DFT results

Formula  Symmetry  Theory  Remark  Highest zone-center phonon frequency [cm-1]
PdIn2  I4/mcm  HSE06  without LO-TO splitting  192
CoNi12Cu3  P4/mmm  PET-OMat-S (machine-learned potential)  without LO-TO splitting  285